When Hg4S2TeSe [P-4m2] is calculated with PET-OMat-S (machine-learned potential), the ΔHf is -0.13 eV atom⁻¹.
We ran PBE on ferroelectric LiTaO3 [R3c] (+1.5% [11-20] uniaxial strain, lateral dimensions fixed) and found that its mean nearest-neighbour distance is 1.956 Å, its shortest center-to-vertex distance in the Ta coordination polyhedron is 1.919 Å and its first-shell Ta bond distance (max.) is 2.110 Å.
When Sc2InGaS6 [R3] is calculated with MS2, the electron band mass is 0.50 mₑ.
We ran HSE06 on GeBiSb3Te7 [P3m1] (remark: doubtful: the step to a band edge, which was taken from another method's bands, may not hold here) and found that its calculated energy gap is 0.47 eV.
We ran PBEsol on Pd2SiGe [Pmc2_1] and found that its calculated energy gap is 0.00 eV.
We ran vdW-DF-cx on Ge5Sn [I-4m2] and found that its volume per atom is 25.8 Å3/atom.
We ran PET-OMat-S (machine-learned potential) on CuZnSe2 [R3m] (under biaxial strain of -1% in the (0001) plane) and found that its volume per atom is 21.9 Å3/atom.
When Sc3LaB [Pm-3m] is calculated with rSCAN, the DOS within ~0.2 eV of EF is 1.404 states/eV per atom.
When SiGe5P8 [Pm] is calculated with PBEsol, the volume per atom is 22.2 Å3/atom.
We ran r2SCAN+rVV10 on In6Ga2Te7S [Amm2] (under uniaxial strain of +1% in the [100] direction) (remark: doubtful: the gap is so narrow that the bands may be crossed or inverted) and found that its calculated lowest direct bandgap is 0.212 eV.
We ran GW (G0W0 from LDA) on wurtzite AlSb [P6_3mc] and found that its calculated energy gap is 1.37 eV. In the lab, AlSb (phase not stated) shows a band gap of 1.6 eV (indirect, conduction minimum at X).
When wurtzite SiGe [P6_3mc] is calculated with SCAN, the ΔHf is 0.05 eV atom⁻¹.
We ran SevenNet-l3i5 (machine-learned potential) on MnFe2Pt4Ni5 [Pmmm] and found that its incompressibility is 202 GPa.
When Ba3ZrSn2O9 [P4/mmm] is calculated with rigid-ion Morse (force field) (remark: without LO-TO splitting), the highest phonon wavenumber at q = 0 (without LO–TO splitting) is 863 cm-1.
When Ba2ZrTiO6 [P4/mmm] (under biaxial strain of -3% in the (001) plane) is calculated with PET-OMAD-S+D3(BJ) (machine-learned potential), the volume per atom is 12.8 Å3/atom.
When hexagonal NbSi2 (under uniaxial strain of -1.5% in the [1-100] direction) is calculated with PBEsol, the mean strain normal to the load axis is 0.232 %.
When Sc4InN5 [R-3m] (under biaxial strain of +2.4% in the (0001) plane) is calculated with PBE, the strain energy Es is 17.68 meV atom⁻¹ and the average in-plane stress (σxx + σyy)/2 (tensile > 0) is 9.802 GPa.
When SnTiO3 [Amm2] (at 5 GPa) is calculated with r2SCAN, the volume per atom is 12.1 Å3/atom.
We ran GFN1-xTB (tight binding) on InGa3Al2P6 [R3] (under uniaxial strain of +1% in the [1-100] direction) and found that its volume per atom is 22.6 Å3/atom.
We ran PBE+D3(BJ) on W3VS8 [Pmm2] and found that its ΔHf is -0.95 eV atom⁻¹.
We ran LDA on TaWMo2S8 [Pmm2] (+1.6% [001] uniaxial strain, lateral dimensions fixed) and found that its DOS within ~0.4 eV of EF is 0.219 states/eV per atom.
When Hf2TiN3 [P-3m1] (under biaxial strain of +3% in the (0001) plane) is calculated with PET-OMAD-S (machine-learned potential), the volume per atom is 11.1 Å3/atom.
We ran PBEsol on In3Cu5O4 [C2/m] (at 20 GPa) and found that its DOS within ~0.4 eV of EF is 0.274 states/eV per atom.
We ran rev-vdW-DF2 on SiCN2H5BrCl2 [Pmm2] (at 1 GPa) and found that its first-shell C bond distance (max.) is 1.091 Å and its relative volume change is -4.378 %.